DFT results

At the DFT-HSE06 level, monoclinic ZnInGeAs3 (Cm, No. 8) (remark: doubtful) shows a calculated minimum vertical band gap of 0.250 eV.
At the DFT-PBEsol level, Ta substituting for V (9-fold site) in SrV3O7 (Pmmn) (1 in 12) shows a substitution energy of 0.08 eV.
At the DFT-r2SCAN level, the hexagonal Ru-Ir compound Ru3Ir (0001) surface (P63/mmc, No. 194) (8.6 Å film) shows an average DOS within approximately ±0.2 eV of the Fermi level of 1.073 states/eV per atom.
At the DFT-HSE06 level, a neutral O vacancy (site 4 of 5) in Cs2Se2O5 (P1) (27-atom cell, from the pure elements) (remark: doubtful: it includes the strain energy of another functional's geometry) shows a ΔE_f of 2.18 eV.
At the PBEsol+D3 level, the Pb_Bi defect in a sheet of magnesium bismuth telluride MgBi2Te4 (1 in 8) shows a calculated largest eigenvalue gap in the neighborhood of the Fermi level of 0.932 eV and a calculated ε(lowest unoccupied) − ε(highest occupied) of 0.000 eV.
At the DFT-r2SCAN level, the neutral Va_C defect in tetragonal Hf4ZrCN4 (I4mm, No. 107) (50-atom cell) shows an average DOS within approximately ±0.4 eV of the Fermi level of 0.276 states/eV per atom.
At the DFT-PBEsol level, the monoclinic gallium tantalate (100) surface (C2/m, No. 12) (6.0 Å film) shows an electron affinity of 3.16 eV.
According to DFT (LDA), the In_Sn defect in tetragonal silver tin antimonide Ag6SnSb (P4/mmm, No. 123) (1 in 4) has an average DOS within approximately ±0.4 eV of the Fermi level of 0.292 states/eV per atom.